We ran PBE0-1/3 on Ba$_{2}$ZrGeO$_{6}$ (space group Fm$\bar{3}$m) and found that its calculated widest gap near the Fermi level is 7.210 eV and its calculated gap between filled and empty levels is 7.210 eV.